Calculated properties

| Crystal | System | Method | Remark | Result |
|---|---|---|---|---|
| gas-phase dissociative electron attachment e⁻ + Nb(tBu)Cl4 → Nb(tBu)Cl3⁻ (rearranged) + Cl | - | ωB97M-V//ωB97X-D3(BJ) | not checked against measurements | thermodynamic energy threshold E$_{thr}$ at 0 K 0.73 eV |
| β-Si$_{3}$N$_{4}$(0001) with NH$_{2}$ and NH coverages of 6.0 and 6.0 nm⁻² | band of the symmetric N-H stretch of NH2 bonded to Si (one mode per cell) at the reacting site after the step N-H* + HfBr4 → N-HfBr3* + HBr, cell area 1.5 nm² | PBEsol | the product may have lower forms | average bond length for the stretching mode 1.022 Å |
| a-InGaZnO (In:Ga:Zn = 2:3:1) | Ga atom (bonded to 4 O; 3.59 Å from the defect) at interstitial H (charge -1; as H on metal; nearest metals Ga at 1.6 Å, In at 1.9 Å, Ga at 2.9 Å, In at 3.3 Å and Ga at 3.4 Å) | HSE06 on r²SCAN geometries | such values missed their lab check; a learned potential made the glass; usually not the lowest form at this charge; includes a lasting rearrangement of the glass | C_Q(⁷¹Ga) 17.6 MHz |
| AlH2I adsorbed on Al-terminated Ni2Al3(10-11) | - | detailed balance with unit sticking on r²SCAN+rVV10//rev-vdW-DF2 | the same calculation in rev-vdW-DF2 missed its lab check on binding energies | base-10 logarithm of the desorption rate constant in s⁻¹ at 200 °C -10.8; base-10 logarithm of the desorption rate constant in s⁻¹ at 300 °C -6.0; base-10 logarithm of the desorption rate constant in s⁻¹ at 400 °C -2.7 |
| rutile (titanium dioxide) | fluorine–fluorine defect pair (FO–FO), charge 0, spin 1, about C2 symmetry, nucleus: O with 3 Ti at 1.86 to 2.03 Å, 2.03 Å from the atom with the most spin, mean of 2 alike | r²SCAN on HSE06 geometries | the sign means little, as η is near 1 | ¹⁷O quadrupole coupling constant -1.20 MHz |
| periclase (magnesium oxide) | zinc interstitial defect ($\mathrm{Zn_{i}}$), neutral charge state | PBEsol (partly with r²SCAN force constants) + T-matrix | not checked against measurements | lowest resonance frequency in phonon scattering from the phase shifts, including broad resonances 3.2 THz |
| Ir(111), with a quarter layer of O in fcc hollows (2×2) | band of the C-C stretch of CH bonded to two C and Ru (mixed with the bend of CH bonded to two C and Ru; the 2nd highest in wavenumber of 4 such; 5 modes per cell) at the reacting site after the step Ru(EtCp)2 → C14H17Ru* + H* (Ru(EtCp)2 dissociates at a C-H bond of an ethyl's CH3), cell area 1.0 nm² | PBEsol | such values missed their lab check in r2SCAN+rVV10; the product may have lower forms | intensity-weighted average harmonic wavenumber 1368 cm^-1 |
| the gas-phase protolysis Ta(OH)F4 + H2O → Ta(OH)2F3 + HF | - | PW6B95-D3(BJ)//ωB97X-D3(BJ) | the same calculation in ωB97M-V missed its lab check on activation energies; the saddle lies below the separated products | ΔH‡(298 K) relative to separated reactants on the singlet surface 10.6 kJ mol⁻¹ |